Relaxed structures from a DFT study of the aqueous cleavage of the Si-N bond of Si(NH2)F2-NHSiH3 (a cluster model of silicon nitride) by H3PO4 with H3O⁺; 3 further explicit waters, its parts already together

They can include metastable forms and fragments. Learned potentials proposed many of the starting structures.

The reactants' complex (2 F, 18 H, 2 N, 8 O, 1 P and 2 Si atoms, charge +1, singlet), relaxed in B3LYP-D4 in a continuum of water:
33
pbc="F F F"
N 0.467 2.354 -0.683
Si 1.896 1.443 -1.235
F 3.123 2.359 -0.786
F 1.909 1.507 -2.826
N 1.869 -0.11 -0.661
Si 2.535 -1.589 -1.323
O 0.616 -0.57 1.883
P -0.421 -1.638 1.852
O -0.352 -2.546 0.572
O -1.882 -1.137 2.013
O -0.14 -2.645 3.039
O 0.111 2.067 2.033
O -2.429 1.214 1.342
O -1.437 -1.634 -1.638
O -1.89 1.069 -1.347
H -0.743 -3.407 3.106
H 0.39 2.359 0.376
H 1.42 -0.232 0.269
H 3.595 -1.21 -2.286
H 1.502 -2.382 -2.028
H 3.097 -2.388 -0.212
H -2.257 -2.112 -1.847
H 0.56 2.563 2.733
H -2.111 -0.145 1.729
H 0.366 1.115 2.135
H -1.649 1.717 1.667
H -1.755 0.108 -1.526
H 0.47 3.339 -0.986
H -2.341 1.226 0.358
H -0.434 1.918 -1.024
H -0.837 -1.828 -2.378
H -2.465 1.402 -2.053
H -0.782 -2.185 -0.267

The products' complex (2 F, 18 H, 2 N, 8 O, 1 P and 2 Si atoms, charge +1, singlet), relaxed in B3LYP-D4 in a continuum of water:
33
pbc="F F F"
N 0.061 2.132 0.874
Si -0.884 0.543 1.439
F -2.248 1.426 1.302
F -1.759 -0.811 1.873
N 1.525 -1.988 2.668
Si 3.151 -1.28 2.215
O 0.475 -2.62 0.208
P -0.204 -1.597 -0.625
O -0.269 -0.178 0.053
O -1.664 -2.033 -0.973
O 0.582 -1.333 -1.955
O -2.839 -0.601 -2.753
O -0.454 0.613 -3.344
O -0.819 2.839 -1.831
O -0.024 0.46 2.856
H 1.075 1.983 0.811
H -0.249 2.432 -0.069
H 1.579 -2.754 3.352
H 2.838 -0.219 1.241
H 3.923 -2.391 1.632
H 3.739 -0.76 3.462
H -0.083 2.931 1.5
H -0.524 1.47 -2.848
H -0.105 0.825 -4.223
H -2.06 -0.133 -3.137
H -3.205 -1.137 -3.474
H -2.162 -1.478 -1.678
H -1.773 3.021 -1.814
H 0.234 -0.569 -2.524
H 1.05 -2.354 1.8
H -0.417 3.658 -2.163
H 0.897 -1.256 3.054
H 0.613 1.158 3.069

An intermediate (2 F, 18 H, 2 N, 8 O, 1 P and 2 Si atoms, charge +1, singlet), relaxed in B3LYP-D4 in a continuum of water:
33
pbc="F F F"
N 1.702 0.327 -1.585
Si -0.187 0.29 -1.342
F -0.388 0.782 -2.931
F -0.153 1.877 -0.775
N -2.108 0.293 -1.15
Si -2.853 0.153 0.504
O 0.278 -0.091 2.696
P 0.649 -1.015 1.474
O -0.039 -0.364 0.252
O 0.225 -2.417 1.719
O 2.206 -0.951 1.267
O -0.897 -3.376 -0.531
O 2.996 1.503 0.901
O 0.574 2.402 1.848
O -0.228 -1.436 -1.958
H 2.189 0.882 -0.867
H 1.949 0.735 -2.492
H -2.441 1.162 -1.588
H -2.249 1.184 1.361
H -4.296 0.414 0.308
H -2.636 -1.22 0.986
H 2.122 -0.608 -1.564
H 3.842 1.831 1.243
H 2.599 -0.02 1.195
H -0.446 -1.587 -2.892
H -0.545 -3.12 0.364
H -1.861 -3.423 -0.431
H 0.245 3.188 2.31
H 2.288 2.024 1.344
H 0.346 0.89 2.487
H 0.151 2.396 0.966
H -2.498 -0.446 -1.751
H -0.535 -2.258 -1.369

An intermediate (2 F, 18 H, 2 N, 8 O, 1 P and 2 Si atoms, charge +1, singlet), relaxed in B3LYP-D4 in a continuum of water:
33
pbc="F F F"
N 1.71 0.339 -1.625
Si -0.189 0.263 -1.387
F -0.403 0.803 -2.969
F -0.145 1.868 -0.817
N -2.12 0.319 -1.157
Si -2.845 0.175 0.498
O 0.278 -0.154 2.708
P 0.66 -1.014 1.444
O -0.02 -0.313 0.257
O 0.234 -2.433 1.626
O 2.218 -0.955 1.262
O -0.867 -3.309 -0.503
O 3 1.502 0.933
O 0.54 2.344 1.828
O -0.254 -1.411 -1.924
H 2.191 0.892 -0.902
H 1.949 0.76 -2.527
H -2.439 1.198 -1.584
H -2.244 1.209 1.355
H -4.295 0.424 0.326
H -2.616 -1.196 0.981
H 2.139 -0.592 -1.615
H 3.823 1.829 1.327
H 2.611 -0.022 1.196
H -0.396 -1.541 -2.873
H -0.468 -3.037 0.407
H -1.833 -3.354 -0.397
H 0.203 3.145 2.258
H 2.266 2.001 1.358
H 0.321 0.832 2.52
H 0.142 2.316 0.933
H -2.521 -0.411 -1.76
H -0.631 -2.475 -1.177

An intermediate (2 F, 18 H, 2 N, 8 O, 1 P and 2 Si atoms, charge +1, singlet), relaxed in B3LYP-D4 in a continuum of water:
33
pbc="F F F"
N 1.553 0.872 -1.369
Si -0.325 0.501 -1.219
F -0.483 0.743 -2.891
F -0.578 2.147 -0.944
N -2.252 0.248 -1.055
Si -3.215 0.047 -2.576
O 0.054 0.154 3.043
P 0.119 -0.64 1.707
O -0.206 0.303 0.56
O -0.889 -1.782 1.897
O 1.533 -1.268 1.512
O -1.459 -3.06 -0.155
O 3.196 0.673 1.179
O 1.864 2.026 3.21
O -0.081 -1.2 -1.434
H 2.066 0.868 -0.475
H 1.712 1.792 -1.79
H -2.416 -0.563 -0.445
H -4.592 -0.293 -2.153
H -3.201 1.333 -3.294
H -2.628 -1.062 -3.348
H 2.024 0.189 -1.97
H 4.15 0.538 1.286
H 2.277 -0.581 1.365
H 0.058 -1.447 -2.359
H -1.144 -2.381 1.052
H -1.018 -3.924 -0.192
H 2.279 2.093 4.086
H 2.909 1.262 1.914
H 0.726 0.908 3.142
H 1.541 2.92 3.008
H -2.624 1.044 -0.522
H -0.949 -2.458 -0.771

An intermediate (2 F, 18 H, 2 N, 8 O, 1 P and 2 Si atoms, charge +1, singlet), relaxed in B3LYP-D4 in a continuum of water:
33
pbc="F F F"
N 2.815 1.065 -2.31
Si 1.631 0.111 -1.09
F 0.432 1.07 -1.684
F 1.906 -1.209 -2.013
N 2.572 0.544 0.26
Si 2.298 0.119 1.926
O 0.484 -0.744 -0.077
P -0.391 -2.018 -0.049
O 0.535 -3.269 0.24
O -0.968 -2.281 -1.474
O -1.408 -1.943 1.04
O -1.57 1.54 3.423
O -2.616 0.252 1.453
O -2.837 -0.767 -2.318
O -2.186 1.446 -0.812
H -2.127 -0.647 1.324
H 3.773 0.697 -2.297
H 3.398 1.122 0.107
H 2.291 -1.345 2.152
H 1.031 0.678 2.456
H 3.424 0.714 2.689
H -2.745 0.08 -1.821
H -1.881 1.218 4.285
H -1.731 -1.668 -1.801
H -0.608 1.397 3.433
H -2.191 0.75 2.239
H -2.528 2.343 -0.954
H 2.492 0.993 -3.281
H -2.453 0.787 0.606
H 2.881 2.068 -2.101
H -3.71 -1.116 -2.08
H -1.238 1.47 -1.049
H 1.223 -3.456 -0.422

An intermediate (2 F, 18 H, 2 N, 8 O, 1 P and 2 Si atoms, charge +1, singlet), relaxed in B3LYP-D4 in a continuum of water:
33
pbc="F F F"
N 1.058 0.763 -1.721
Si 1.844 -0.327 -0.409
F 2.728 0.938 0.094
F 2.408 -1.317 -1.561
N 2.735 -1.405 0.908
Si 2.863 -0.76 2.61
O 0.364 -0.6 0.268
P -0.528 -1.789 0.836
O -1.341 -2.293 -0.398
O -1.496 -1.12 1.852
O 0.3 -2.841 1.467
O -0.362 2.907 -0.371
O -3.483 0.195 0.978
O -1.495 -0.637 -2.338
O -2.586 1.545 -1.189
H 2.225 -2.304 0.957
H 1.725 1.096 -2.425
H 3.676 -1.641 0.563
H 4.051 0.112 2.638
H 3.015 -1.927 3.499
H 1.618 -0.019 2.881
H -1.978 0.171 -2.019
H -0.259 2.911 0.594
H -2.293 -0.57 1.484
H -0.25 3.832 -0.643
H -3.808 0.823 1.642
H -3.208 2.122 -1.657
H 0.304 0.26 -2.216
H -3.206 0.745 0.2
H 0.616 1.599 -1.295
H -1.966 -0.945 -3.128
H -1.828 2.118 -0.915
H -1.444 -1.643 -1.189

An intermediate (2 F, 18 H, 2 N, 8 O, 1 P and 2 Si atoms, charge +1, singlet), relaxed in B3LYP-D4 in a continuum of water:
33
pbc="F F F"
N -1.194 2.225 -0.361
Si -2.037 0.481 -0.074
F -3.427 1.178 -0.585
F -2.813 -1.007 0.132
N -1.597 0.529 1.617
Si -2.363 -0.481 2.839
O 1.914 1.606 -0.139
P 2.277 1.075 -1.482
O 1.089 0.674 -2.386
O 3.114 2.168 -2.244
O 3.153 -0.251 -1.424
O -0.553 -2.716 -1.454
O 1.073 -0.093 1.588
O 1.639 -2.194 0.195
O -1.013 -0.121 -1.241
H -0.187 2.22 -0.146
H -1.62 2.968 0.201
H 0.215 -2.702 -0.839
H -1.913 0.054 4.148
H -1.908 -1.883 2.708
H -3.843 -0.432 2.788
H -1.278 2.523 -1.339
H 0.066 0.057 1.616
H 4.005 -0.165 -0.957
H -1.36 1.453 1.986
H -1.202 -3.306 -1.04
H 3.42 1.94 -3.141
H 2.269 -1.783 -0.431
H 1.255 -0.984 1.12
H 1.444 0.622 0.955
H 2.131 -2.905 0.637
H 0.216 0.367 -1.913
H -0.972 -1.118 -1.337

An intermediate (2 F, 18 H, 2 N, 8 O, 1 P and 2 Si atoms, charge +1, singlet), relaxed in B3LYP-D4 in a continuum of water:
33
pbc="F F F"
N 0.143 2.755 -2.347
Si -0.445 1.686 -0.862
F 0.432 2.666 0.101
F -1.97 2.14 -1.223
N -1.099 0.8 0.688
Si -2.31 1.65 1.734
O -1.757 -3.743 -1.175
P -1.144 -2.714 -0.113
O 0.142 -2.136 -0.676
O -2.223 -1.758 0.258
O -0.795 -3.576 1.193
O 3.041 0.19 -1.168
O 2.198 -1.449 0.626
O 1.162 0.103 2.447
O 0.248 0.382 -1.552
H 1.164 2.745 -2.451
H -0.132 3.74 -2.259
H -0.284 0.545 1.279
H -1.963 3.083 1.769
H -3.637 1.42 1.135
H -2.214 1.042 3.077
H -0.242 2.421 -3.238
H 1.355 -1.805 0.145
H -0.03 -4.169 1.098
H -1.53 -0.122 0.435
H 2.636 -0.822 -0.057
H 3.574 -0.205 -1.876
H 1.712 0.863 2.701
H 1.856 -0.863 1.379
H -1.107 -4.337 -1.589
H 0.926 -0.334 3.281
H 0.139 -0.546 -1.204
H 2.154 0.345 -1.557

An intermediate (2 F, 18 H, 2 N, 8 O, 1 P and 2 Si atoms, charge +1, singlet), relaxed in B3LYP-D4 in a continuum of water:
33
pbc="F F F"
N 1.041 -1.767 1.616
Si 0.992 -1.46 -0.266
F 2.359 -0.597 -0.092
F 1.195 -3.045 -0.542
N 1.051 -1.094 -2.14
Si -0.411 -1.534 -3.125
O 1.187 1.755 -2.053
P 0.502 2.487 -0.958
O -0.884 1.831 -0.569
O 0.144 3.986 -1.307
O 1.339 2.665 0.343
O 0.876 1.095 2.32
O -1.77 1.539 2.286
O -2.289 -1.152 1.725
O -0.511 -0.799 -0.215
H 0.991 -0.853 2.104
H 0.27 -2.347 1.965
H 1.308 1.413 3.128
H 0.065 -1.754 -4.507
H -1.34 -0.394 -3.053
H -0.988 -2.768 -2.561
H 1.91 -2.222 1.917
H 1.197 -0.063 -2.228
H 1.174 2.023 1.131
H 1.897 -1.519 -2.542
H -1.725 1.912 1.388
H -0.188 4.128 -2.211
H -2.081 -1.785 2.431
H -2.08 0.618 2.145
H -0.101 1.256 2.447
H -3.154 -1.427 1.38
H -0.838 0.836 -0.503
H -1.138 -0.963 0.545

An intermediate (2 F, 18 H, 2 N, 8 O, 1 P and 2 Si atoms, charge +1, singlet), relaxed in B3LYP-D4 in a continuum of water:
33
pbc="F F F"
N -1.782 2.217 -0.368
Si -2.07 0.313 -0.048
F -3.62 0.576 -0.477
F -2.337 -1.334 0.111
N -1.532 0.456 1.593
Si -2.011 -0.672 2.862
O 2.432 1.231 -0.251
P 2.136 1.239 -1.725
O 0.733 1.54 -2.179
O 3.062 2.301 -2.464
O 2.491 -0.197 -2.358
O 0.32 -2.053 -1.7
O 1.222 -0.108 1.465
O 1.117 -2.647 0.874
O -0.985 0.018 -1.32
H -0.818 2.528 -0.2
H -2.385 2.792 0.232
H 1.119 -1.618 -2.063
H -1.671 -0.013 4.145
H -1.25 -1.936 2.74
H -3.462 -0.967 2.831
H -2.008 2.485 -1.332
H 0.252 0.151 1.481
H 3.336 -0.574 -2.059
H -1.414 1.407 1.95
H 0.599 -2.377 -0.811
H 3.982 2.337 -2.148
H 0.446 -3.064 1.442
H 1.249 -1.095 1.234
H 1.716 0.446 0.713
H 1.925 -3.173 0.995
H -0.272 0.728 -1.706
H -0.52 -0.934 -1.459

An intermediate (2 F, 18 H, 2 N, 8 O, 1 P and 2 Si atoms, charge +1, singlet), relaxed in B3LYP-D4 in a continuum of water:
33
pbc="F F F"
N -0.259 -1 -1.591
Si 1.537 -1.359 -1.366
F 1.813 -2.504 -0.245
F 1.467 -2.507 -2.589
N 2.682 -0.405 -2.177
Si 3.33 -0.659 -3.774
O -1.278 0.271 2.699
P -2.169 0.001 1.427
O -1.782 -1.238 0.702
O -2.118 1.311 0.55
O -3.646 -0.059 1.922
O 0.312 2.148 -0.166
O 1.069 -0.943 2.55
O -4.578 2.034 3.12
O 1.527 -0.17 0.065
H -0.411 -0.017 -1.856
H -0.831 -1.137 -0.717
H 3.045 0.409 -1.682
H 4.231 0.487 -4.048
H 2.264 -0.691 -4.804
H 4.112 -1.916 -3.876
H -0.682 -1.569 -2.333
H 1.752 -0.647 3.175
H -4.018 0.763 2.396
H 0.644 2.858 0.41
H -1.208 1.628 0.28
H 0.336 2.51 -1.067
H -5.334 2.42 2.648
H 1.003 -1.906 2.67
H -0.386 -0.189 2.695
H -4.914 1.832 4.008
H 1.36 -0.506 0.996
H 1.128 0.749 -0.021
